Hf(OEt)4 adsorbed on bare Mo(110) (coverage 0.65 per nm², intact) was studied in vdW-DF2, where its d$_{min}$(Hf_ads-Mo_surf) equals 2.88 Å.